Within DFT (r2SCAN), strontium hexaboride in Pm-3m, no. 221 is found to have an average QTAIM atomic volume of Sr of 16.7 Å3 and an average QTAIM atomic volume of B of 9.5 Å3. Zn4LaCa in F-43m, no. 216 was studied in DFT (r2SCAN), where its average QTAIM atomic volume of Ca equals 14.3 Å3, its average QTAIM atomic volume of La equals 24.3 Å3 and its average QTAIM atomic volume of Zn equals 20.9 Å3. Within r2SCAN+rVV10, C5H6N3Br in P-1 is found to have an average QTAIM atomic volume of C of 8.5 Å3, an average QTAIM atomic volume of H of 5.9 Å3, an average QTAIM atomic volume of N of 15.2 Å3 and an average QTAIM atomic volume of Br of 35.6 Å3. Within r2SCAN+rVV10, Rb2NbOCl5 in I4mm is found to have an average QTAIM atomic volume of Rb of 27.4 Å3, an average QTAIM atomic volume of Nb of 10.6 Å3, an average QTAIM atomic volume of O of 20.7 Å3 and an average QTAIM atomic volume of Cl of 30.3 Å3.